Relaxed structures from a DFT study of a free-standing (001) film of 6 cation layers cut from monoclinic (P21/c) ZrO2; with 4 H2O taken up on each face per 27 Å² cell

They can include metastable forms, forms that only their symmetry keeps from distorting, and reference structures, such as a clean host or a free molecule. Many lattices were held, and may come from another functional. Learned potentials proposed many of the starting structures, and made any amorphous part.

A film (16 H, 32 O and 12 Zr atoms), relaxed in r2SCAN+rVV10:
60
Lattice="5.1297 0 0 0 5.2336 0 0 0 35.1" pbc="T T F"
H 4.908 0.811 6.983
H 0.422 3.453 7.084
O 4.548 1.644 7.333
O 0.453 4.319 7.521
H 3.027 1.039 8.006
H 1.751 0.099 8.202
H 4.782 1.573 8.295
H 4.966 4.18 8.281
O 2.331 0.759 8.648
H 3.274 3.188 9.309
O 3.95 3.795 9.638
O 4.661 1.234 9.959
H 0.617 5.195 10.203
O 1.206 4.475 10.556
Zr 3.097 0.257 10.793
Zr 0.083 2.769 11.199
O 1.908 1.845 11.395
O 3.672 4.017 12.214
O 4.155 1.3 12.467
O 0.82 3.427 13.171
Zr 2.579 2.425 13.418
Zr 4.82 5.017 13.839
O 1.453 0.827 14.062
O 3.243 3.885 14.83
O 3.74 1.358 15.05
O 0.416 4.412 15.783
Zr 2.175 0.226 16.03
Zr 4.397 2.838 16.452
O 1.025 1.795 16.695
O 2.826 3.976 17.441
O 3.323 1.27 17.66
O 5.124 3.45 18.405
Zr 1.753 2.408 18.648
Zr 3.974 5.02 19.07
O 0.603 0.834 19.317
O 2.409 3.888 20.05
O 2.906 1.36 20.27
O 4.695 4.417 21.039
Zr 1.327 0.228 21.261
Zr 3.568 2.82 21.682
O 0.197 1.817 21.929
O 1.991 3.943 22.633
O 2.476 1.226 22.886
O 4.239 3.396 23.705
Zr 0.934 2.472 23.901
Zr 3.049 4.983 24.308
O 4.941 0.765 24.544
H 0.4 0.046 24.897
O 1.486 4.006 25.141
O 2.196 1.446 25.463
H 2.872 2.051 25.792
O 3.815 4.482 26.452
H 1.178 1.061 26.819
H 1.364 3.668 26.804
H 4.395 5.142 26.898
H 3.119 4.203 27.093
O 0.561 0.924 27.579
O 1.598 3.597 27.767
H 0.593 1.789 28.016
H 1.237 4.43 28.117

A film (16 H, 32 O and 12 Zr atoms), relaxed in r2SCAN+rVV10:
60
Lattice="5.1297 0 0 0 5.2336 0 0 0 35.2" pbc="T T F"
H 4.909 0.825 7.019
H 0.423 3.465 7.123
O 4.548 1.658 7.369
O 0.455 4.331 7.558
H 3.025 1.055 8.04
H 1.749 0.115 8.237
H 4.78 1.588 8.332
H 4.966 4.196 8.318
O 2.328 0.777 8.682
H 3.272 3.209 9.343
O 3.947 3.815 9.672
O 4.658 1.255 9.993
H 0.612 5.218 10.24
O 1.201 4.499 10.595
Zr 3.094 0.279 10.825
Zr 0.08 2.79 11.233
O 1.905 1.87 11.427
O 3.668 4.039 12.247
O 4.152 1.322 12.498
O 0.813 3.445 13.208
Zr 2.576 2.448 13.45
Zr 4.817 5.042 13.87
O 1.452 0.846 14.088
O 3.238 3.91 14.861
O 3.736 1.383 15.077
O 0.408 4.444 15.818
Zr 2.171 0.25 16.058
Zr 4.392 2.862 16.479
O 1.025 1.828 16.715
O 2.822 4.003 17.469
O 3.32 1.298 17.681
O 5.115 3.468 18.437
Zr 1.748 2.434 18.671
Zr 3.974 5.053 19.09
O 0.609 0.847 19.327
O 2.404 3.916 20.075
O 2.903 1.39 20.288
O 4.688 4.456 21.061
Zr 1.332 0.239 21.282
Zr 3.551 2.864 21.7
O 0.202 1.851 21.93
O 2.003 3.989 22.675
O 2.489 1.265 22.889
O 4.256 3.445 23.709
Zr 0.891 2.399 23.901
Zr 3.18 5.083 24.298
O 4.935 0.813 24.511
H 0.743 4.78 25.05
O 1.421 4.061 25.21
O 2.222 1.513 25.472
H 2.917 2.097 25.801
O 3.811 4.524 26.466
H 1.178 1.106 26.806
H 1.358 3.678 26.892
H 4.401 5.182 26.901
H 3.118 4.255 27.114
O 0.572 0.951 27.572
O 1.615 3.627 27.845
H 0.609 1.803 28.035
H 1.257 4.467 28.181

A film (16 H, 32 O and 12 Zr atoms), relaxed in r2SCAN+rVV10:
60
Lattice="5.1297 0 0 0 5.2336 0 0 0 35.2" pbc="T T F"
H 4.886 0.796 7.005
H 0.402 3.461 7.155
O 4.527 1.636 7.34
O 0.438 4.312 7.617
H 3.025 1.002 8.07
H 1.74 0.076 8.284
H 4.783 1.584 8.294
H 4.961 4.158 8.383
O 2.334 0.732 8.719
H 3.226 3.163 9.384
O 3.92 3.748 9.713
O 4.722 1.2 9.973
H 0.27 0.482 10.135
O 1.206 4.45 10.678
Zr 2.962 0.177 10.887
Zr 0.122 2.86 11.284
O 1.888 1.818 11.472
O 3.653 3.995 12.295
O 4.14 1.271 12.505
O 0.808 3.406 13.258
Zr 2.592 2.398 13.482
Zr 4.811 5.024 13.899
O 1.459 0.8 14.113
O 3.24 3.873 14.894
O 3.742 1.349 15.1
O 0.401 4.427 15.86
Zr 2.171 0.212 16.086
Zr 4.398 2.832 16.506
O 1.036 1.807 16.73
O 2.825 3.969 17.498
O 3.326 1.262 17.7
O 5.116 3.425 18.467
Zr 1.755 2.4 18.692
Zr 3.98 5.019 19.112
O 0.619 0.806 19.339
O 2.409 3.882 20.098
O 2.91 1.359 20.304
O 4.691 4.432 21.084
Zr 1.339 0.21 21.299
Zr 3.557 2.834 21.717
O 0.211 1.826 21.942
O 2.009 3.962 22.693
O 2.496 1.238 22.904
O 4.261 3.416 23.726
Zr 0.898 2.373 23.915
Zr 3.188 5.057 24.313
O 4.943 0.784 24.522
H 0.751 4.752 25.064
O 1.428 4.034 25.226
O 2.229 1.486 25.487
H 2.922 2.071 25.816
O 3.815 4.502 26.482
H 1.183 1.082 26.818
H 1.363 3.655 26.907
H 4.406 5.161 26.917
H 3.122 4.234 27.13
O 0.575 0.929 27.583
O 1.618 3.604 27.861
H 0.612 1.78 28.045
H 1.259 4.444 28.195
